Calculated properties

InGa2Te3 in C2/m was studied in r2SCAN+rVV10, where its calculated band gap equals 1.25 eV.
Within GGA-PBEsol, Pt2Sc5Sb in No. 140 is found to have a shear modulus of 25 GPa and a Young's modulus of 69 GPa.